Simulation summary

Task: estimate the PET-OMat-S (machine-learned potential) result for a neutral Mg vacancy (V(Mg)) in Mg1 Mo1 Pd6 (P4/mmm, No. 123) (vs. pure elements, 32 atoms/cell).
Answer: E_f 2.97 eV

Q: What does HSE06 give for a neutral Sc vacancy (V(Sc)) (3-fold site) in S2 Sc4 Se1 (R-3m, No. 166) (vs. pure elements, 28 atoms/cell) (remark: doubtful: it includes the strain energy of another functional's geometry)?
A: The E_f is 2.19 eV.